Computed values

SOGGA predicts that CaCuSn (P4/nmm, no. 129) has a density of electronic states g(E) within roughly 0.2 eV on either side of the Fermi level of 0.493 states/eV per atom. DFT (r2SCAN) gives a neutral iridium antisite on the manganese site in TiMnIrSn (F-43m, no. 216) (32-atom cell) (remark: doubtful: the moment doesn't fit the electron count, so bands are partly filled on this k-mesh) a net spin magnetic moment per cell of 16.58 Bohr magnetons and a maximum local spin moment of 3.452 Bohr magnetons. HISS gives a (100) slab of CdHg4S2Se3 (Imm2, no. 44) (6.4 Å film) an electron affinity of 4.3 eV. AM05 predicts that a neutral lead vacancy defect (site 3 of 4) in Pb7SeTe6 (I4/mmm, no. 139) (28-atom cell, from the pure elements) (remark: doubtful: it includes the strain energy of another functional's geometry) has a defect formation energy of 1.6 eV. hybrid DFT (HSE06) gives the (111) surface of Cs2PoI6 (Fm-3m) (13.5 Å film) a surface energy of 0.0 J m⁻². OFR2 gives Sn substituting for Ti in TiS (P-6m2) (1 in 18) a density of electronic states g(E) within roughly 0.4 eV on either side of the Fermi level of 0.363 states/eV per atom. hybrid DFT (HSE06) predicts that Sr3SSe2 (Immm, no. 71) has a theoretical lowest direct band-gap energy E_dir of 3.639 eV. optPBE-vdW predicts that a nanosheet of PdV2S2Se4 (C2/m, no. 12) (2 layers) has a density of electronic states g(E) within roughly 0.2 eV on either side of the Fermi level of 0.281 states/eV per atom. hybrid DFT (HSE06) predicts that Ti4Rh2Pt2CuAg3Al4 (I-42m, no. 121) has a theoretical energy band gap of 0.0 eV. hybrid DFT (HSE06) gives substitutional vanadium on the yttrium site in fergusonite yttrium niobate (C2/c, no. 15) (1 in 8) a ΔE_sub of 4.4 eV. DFT (PBEsol) gives Pb4SSe3 (P2_1/m, no. 11) a Debye characteristic temperature from elastic data of 211.9 K. vdW-DF-cx predicts that alpha-nickel molybdate has a theoretical largest energy gap near the Fermi level of 0.939 eV and a theoretical E_LUMO − E_HOMO of 0.939 eV. Experimentally, it has a band gap of 2.2 eV. hybrid DFT (HSE06) predicts that a (0001) slab of BiAs3 (R-3m, no. 166) (3.7 Å film) has an ionization potential (IP) of 5.6 eV. mBEEF predicts that substitutional sulfur on the tellurium site (next to 6 Pb) in Pb3SnSeTe3 (P4mm, no. 99) (1 in 12) has a theoretical largest energy gap near the Fermi level of 0.253 eV and a theoretical E_LUMO − E_HOMO of 0.253 eV. r2SCAN+SOC predicts that substitutional scandium on the calcium site in Ca2Pt3CuGa4 (P-4m2, no. 115) (1 in 8) (remark: doubtful: it includes the strain energy of another functional's geometry) has a ΔE_sub of 0.3 eV. DFT (r2SCAN) gives a (010) slab of GeSiCSn (Pmm2, no. 25) (13.2 Å film) a ⟨dNN⟩ of 2.199 Å, a film thickness (nucleus to nucleus) of 12.52 Å and a minimum interatomic distance of 1.932 Å. DFT (PBEsol) gives LiLaRhSi2 (F222, no. 22) (remark: doubtful: it relaxed to a cell whose proportions differ from the given one's by over 8%) a B0 of 109 GPa. r2SCAN+SOC predicts that a (11-20) slab of Y2ScN3 (P-3m1, no. 164) (10.0 Å film) (remark: doubtful: it includes the strain energy of another functional's geometry) has a surface energy of 2.3 J m⁻². hybrid DFT (HSE06) predicts that Hf3Zr2MnGaSb2 (Amm2, no. 38) has an enthalpy of formation of -0.5 eV atom⁻¹. hybrid DFT (HSE06) predicts that a (110)-oriented slab of lead hexafluorozirconate (about 9 Å thick, with H for the outermost F) has a theoretical lowest direct band-gap energy E_dir of 4.187 eV. PET-MAD-S 1.6 (machine-learned potential) predicts that Y2Ag2Mg2Ga (Cm, no. 8) has an arithmetic mean of the Voigt and Reuss shear moduli of 25.97 GPa, a Young's modulus E in the Hill approximation of 68.17 GPa, a highest zone-center phonon frequency of the computed cell of 290.9 cm⁻¹, a ΔH_mix relative to Y2Ag2Ga3 (C2/m) and Y2Ag2Mg3 (C2/m) of 2.864 meV atom⁻¹, a Voigt-Reuss-Hill Poisson ratio ν_VRH of 0.313 and a longitudinal wave speed cL in a polycrystal of 4.151 km/s. SOGGA gives substitutional bismuth on the titanium site in Ti2GaC MAX phase (P6_3/mmc, no. 194) (1 in 16) a density of electronic states g(E) within roughly 0.4 eV on either side of the Fermi level of 0.393 states/eV per atom. DFT (PBEsol) predicts that substitutional gold on the magnesium site (14-fold site) in Mg3Ag4Al (I4/mmm, no. 139) (16.7% Au) has a density of electronic states g(E) within roughly 0.4 eV on either side of the Fermi level of 0.268 states/eV per atom. hybrid DFT (HSE06) predicts that a (001) slab of TaAlB (Cmcm, no. 63) (6.2 Å film) has a density of electronic states g(E) within roughly 0.2 eV on either side of the Fermi level of 0.293 states/eV per atom. DFT (r2SCAN) gives the (100) surface of BaTiNiAs2 (I-4m2) (12.0 Å film) a ⟨dNN⟩ of 2.601 Å, a film thickness (nucleus to nucleus) of 10.30 Å and a minimum interatomic distance of 2.324 Å. DFT (PBEsol) predicts that substitutional bromine on the selenium site (site 2 of 2) in a sheet of VTeSe4 (1 in 24) has a lattice parameter along the a axis of 5.990 Å, a unit-cell parameter b of 16.87 Å, a vertical distance between the top and bottom atoms of 3.922 Å, a mean distance between the dopant and its 3 nearest neighbours of 2.776 Å and a ΔA_atom/A_atom of 2.970 %. DFT (r2SCAN) predicts that Ba2InSe4 (P21/m) has an enthalpy of formation of -1.6 eV atom⁻¹. MS-PBEl gives a neutral tin vacancy defect in Sr3Ir4Sn4 (I-42m, no. 121) (33-atom cell) a density of electronic states g(E) within roughly 0.4 eV on either side of the Fermi level of 0.539 states/eV per atom. SevenNet-0+D3(BJ) (machine-learned potential) gives substitutional selenium on the silicon site (site 3 of 5) in 15R-silicon carbide (1 in 35) a ΔE_sub of 3.5 eV. DFT-LDA gives a neutral Sn-on-Co antisite in CoZnSnO4 (Imma) (28-atom cell) (remark: doubtful: the moment doesn't fit the electron count, so bands are partly filled on this k-mesh) a net spin magnetic moment per cell of 7.736 Bohr magnetons and a maximum local spin moment of 2.336 Bohr magnetons. DFT (r2SCAN) predicts that substitutional tungsten on the molybdenum site (8-fold site) in TaMo4 (I4/mmm, no. 139) (1 in 20) has a lattice parameter along the a axis of 3.173 Å, a c of 15.95 Å, a mean distance between the dopant and its 8 nearest neighbours of 2.741 Å and a relative change in volume per atom of 0.056 %. DFT (r2SCAN) gives a (11-20) slab of SrCaNiZn (R3m, no. 160) (6.3 Å film) a theoretical energy band gap of 0.0 eV.